[BLYP] C15 TaV2 in Fd-3m, No. 227: calculated energy gap = 0.0 eV; vs experimental value: band gap 0 eV (C-15, a metal, no gap)
[r2SCAN+rVV10] double perovskite Ca2CoO6Te(010) slab, 5.6 Å slab: net magnetic moment μ = 0.3 μB per atom
[hybrid DFT (HSE06)] trigonal Cd3MgSTe3(11-20) slab in P3m1, No. 156, 6.7 Å slab: ionization potential (IP) = 6.0 eV
[hybrid DFT (HSE06)] SnBr2 in P-3m1: calculated min. direct gap = 2.740 eV; vs experimental value: SnBr2 (Pnma): band gap 3.4 eV
[DFT (r2SCAN)] monoclinic Ge4PbS2Te3 in Cm, No. 8: V/N = 27 A^3/atom
[DFT (r2SCAN)] tetragonal Pt3Rh in I4/mmm, No. 139, point defect Ir(Rh), 1/8 substitution: substitution energy = 0.3 eV
[PET-OMat-S (machine-learned potential)] L12 ZrAl3 in Pm-3m, (111) surface, 9.4 Å film: E_surf = 1.1 J/m^2
[DFT (r2SCAN)] Mo12PtGe3 in Pmmm, neutral Ge vacancy (site 2 of 2), 32-atom cell: mean density of states in a window of roughly ±0.4 eV centred on E_F = 0.552 states/eV per atom
[SG4] Zn2PSb2As in Cc: mean density of states in a window of roughly ±0.4 eV centred on E_F = 0.189 states/eV per atom
[DFT-PBEsol] orthorhombic Ga2LaPdPt in Cmme, No. 67, point defect Au(Pt), 1/6 substitution: mean density of states in a window of roughly ±0.4 eV centred on E_F = 0.619 states/eV per atom
[hybrid DFT (HSE06)] tetragonal PtRh3Y4 in P4/mmm, No. 123, point defect Vac(Rh)^× (site 2 of 3), 32 atoms per supercell: mean density of states in a window of roughly ±0.4 eV centred on E_F = 0.418 states/eV per atom
[DFT-PBEsol] hexagonal CuGdGe(11-20) slab in P63/mmc, No. 194, 6.3 Å slab: net magnetic moment μ = 2.4 μB per atom